Calculated properties

Formula & Symmetry & System & Functional & Remark & ⁹¹Zr isotropic hyperfine coupling constant [MHz] \\
\hline
monoclinic ZrO2 & P21/c & S on O's site, charge +3, spin 1/2, on the O site with 3 Zr at a mean 2.09 Å, about C1 symmetry, nucleus: Zr with 6 O at 2.03 to 2.30 Å and 1 S at 2.98 Å, 2.98 Å from the atom with the most spin & PBEsol on HSE06 geometries & this charge is never the stable one; the isotropic part is numerically unsure by about 3 MHz; the isotropic part lacks core polarization & -1.62 \\